First-principles data

1. Mo(110) with a terrace F coverage of 3.6 nm⁻², etch step *MoF3 + *F → MoF4(g) (the Mo is an adatom, and takes F from the terrace), surface unit cell of 1.12 nm²: r2SCAN+rVV10 (remark: a structure isn't fully relaxed) Bader charge of the reacting F atom at the transition state -0.75 e
2. amorphous In-Ga-Zn oxide (In:Ga:Zn = 1:1:4), Ga atom (bonded to 4 O; 3.53 Å from the defect) at interstitial H (charge +1; as a hydroxyl; nearest metals Ga at 2.4 Å, Zn at 2.6 Å, In at 2.6 Å, Ga at 3.1 Å and Ga at 3.5 Å): LAK on r2SCAN geometries (remark: such values missed their lab check; a learned potential made the glass) quadrupole coupling C_Q of ⁷¹Ga -15.7 MHz
3. OsTaTe4 in Pmn2_1, r²SCAN geometry, a < b < c setting: r²SCAN (remark: without dispersion, so weakly bound layers or chains may lie too far apart) mean Fermi velocity 2.99 ×10⁵ m/s
4. p(2×2) asymmetric-dimer structure of clean Ge(100), reaction SiH3Cl → SiH3* + Cl*, 1.28 nm² surface unit cell: rev-vdW-DF2//r2SCAN+rVV10 (remark: r2SCAN+rVV10 missed its lab check on barriers; a lower path may exist) activation barrier (from the adsorbed state) 0.31 eV, transition-state energy (relative to the separated reactants) -0.08 eV
5. amorphous InGaZnO4 of low density (5.53 g/cm³), O atom (bonded to 1 In, 1 Ga and 1 Zn; to 1 In, 1 Ga and 2 Zn without the defect; 2.23 Å from the defect) at an O vacancy holding one H (charge -1; as H on metal; the missing O was bonded to 3 In and 1 Ga; nearest metals Zn at 1.4 Å, In at 1.8 Å, In at 2.3 Å, Ga at 3.0 Å and Ga at 3.5 Å): r²SCAN (remark: not checked against measurements; a learned potential made the glass; metals trap two of the electrons, and in HSE06 such forms are almost never as stable as charge +1; includes a lasting rearrangement of the glass; without the cell's charged background, about 0.2 eV higher per unit of positive charge; with the core hole its sign may differ) initial-state O 1s binding-energy shift (relative to its element's mean in the defect-free film) 0.17 eV, initial-state O 1s binding-energy shift (relative to the same atom without the defect) 0.30 eV
6. single Cu adatom at an Ni-substituted A-type step of Cu(111), with every second edge atom replaced by Ni: transition-state theory on PBEsol with r2SCAN+rVV10's prefactor (remark: the same calculation in r2SCAN+rVV10 missed its lab check on barriers; the added element's arrangement is assumed) rate per path of hopping along the step's foot (25 °C) 270000 s⁻¹, rate per path of hopping along the step's foot (100 °C) 7.5e+06 s⁻¹, rate per path of hopping along the step's foot (250 °C) 3.3e+08 s⁻¹, rate per path of hopping along the step's foot (400 °C) 2.7e+09 s⁻¹
7. additional rhodium atom in the amorphous HfO2 matrix, q = +2, EF = Eg/2 above the VBM, average of the lowest-energy sites of all cells: DD-PBE0 on r2SCAN geometries (remark: not checked against measurements; a learned potential made the glass; the glass settled further in some cells) solution energy (against a free Rh atom) -2.45 eV
8. Mg + Cs system (two neutral atoms in free space), lowest state found, φ defined by V(r) = (Z_1Z_2e²/4πε_0r)φ(r): scalar-relativistic r2SCAN (remark: not checked against measurements) screening function (1.8 Å apart) 0.00200, screening function (2 Å apart) 0.00129, screening function (2.2 Å apart) 0.000866, screening function (2.4 Å apart) 0.000591, screening function (2.6 Å apart) 0.000405, screening function (2.8 Å apart) 0.000277